Calculated properties

r2SCAN meta-GGA run on ZrN in Fm-3m, Cl trapped at a vacancy of Zr, Cl next to 6 N and 4 Zr, including the vacancy's formation, Cl taken from HCl with release of H2, removed Zr referred to the pure element (remark: not checked against measurements) finished: E_sol (no ZPE) = 6.43 eV, ZPE-corrected solution energy = 6.43 eV
r2SCAN+rVV10 run on non-crystalline SiCN hydrogenated to 21 at.% H (cell formula Si46N32C26H28), one Cl2 molecule, site of lowest insertion energy in one supercell, nearest atom of the unperturbed glass 1.57 Å from its center, tightest contact Cl–N 2.03 Å (remark: not checked against measurements; the glass is a bond-switching model; for the intact gas, which may also react with the glass; the gas is partly an ion, which semilocal DFT favours) finished: dissolution energy (referenced to the free gas, negative if favorable) = 1.54 eV, ZPE correction to the solution energy = 0.05 eV
HSE06 on r2SCAN geometries run on single Al impurity atom in fluorosilicate glass (FSG) (SiOF) with 7% F, charge state +2, EF at midgap, averaged over the lowest-energy site of each cell (remark: not checked against measurements; the glass is a bond-switching model) finished: solution energy relative to a free Al atom = -0.64 eV
HSE06 on r2SCAN geometries run on interstitial Mo in amorphous SiBCN containing 8% H, charge state +4, EF at midgap, averaged over the lowest-energy site of each cell (remark: not checked against measurements; the glass is a bond-switching model; the guest binds to a flaw of the glass in some cells; the glass settled further in some cells) finished: solution energy relative to a free Mo atom = -0.14 eV
PBEsol on rescaled r2SCAN geometries run on RhSi in No. 62, V_Rh–N complex, N coordination: 3 Si + 1 Rh, vacancy E_f included, N ref.: NH3 with H2 evolved, Rh ref.: pure element (remark: not checked against measurements) finished: E_sol (no ZPE) = 3.99 eV, solution energy E_sol with r²SCAN ZPE = 3.59 eV
r2SCAN meta-GGA run on TiAlN2 in No. 141, Li interstitial (Li_{i}), alloy with ordered site occupancies (remark: not checked against measurements) finished: solution energy of Li relative to bulk Li = 4.49 eV
r2SCAN meta-GGA run on added Zr atom in a-Ti37Al27C36, inserted into the largest voids, then relaxed, average over sites (remark: not checked against measurements; a learned potential made the glass; the glass settled further at some sites) finished: solution energy referenced to bulk Zr = -0.88 eV
PBEsol on r2SCAN geometries run on added Mo atom in a-W4N, inserted into the largest voids, then relaxed, average over sites (remark: not checked against measurements; a learned potential made the glass) finished: solution energy referenced to bulk Mo = 0.81 eV
RPBE on r2SCAN geometries run on VN in No. 187, Cu-on-vanadium substitution (Cu_{V}) (remark: not checked against measurements) finished: solution energy of Cu relative to bulk Cu and bulk V = 4.46 eV
PBE0-D3(BJ) on r2SCAN+rVV10 geometries run on amorphous Al2SiO5, one H2O molecule, at one cell's lowest site, centred 2.22 Å from the nearest atom of the undisturbed glass, closest contact H to O 1.71 Å (remark: not checked against measurements; a learned potential made the glass; for the intact gas, which may also react with the glass) finished: dissolution energy (referenced to the free gas, negative if favorable) = -1.14 eV
RPBE on r2SCAN geometries run on added W atom in a-Pd78Cu6Si16, inserted into the largest voids, then relaxed, average over sites (remark: not checked against measurements; a learned potential made the glass) finished: solution energy referenced to bulk W = 1.07 eV, transition-state solution energy for the easiest hop, relative to bulk tungsten = 1.92 eV
rev-vdW-DF2 on r2SCAN+rVV10 geometries run on glassy phosphosilicate network of composition Si32P4O74 with 0.125 P atoms per Si, one Cl2 molecule, site of lowest insertion energy in one supercell, nearest atom of the unperturbed glass 2.92 Å from its center, tightest contact Cl–O 2.89 Å (remark: not checked against measurements; the glass is a bond-switching model) finished: dissolution energy (referenced to the free gas, negative if favorable) = -0.35 eV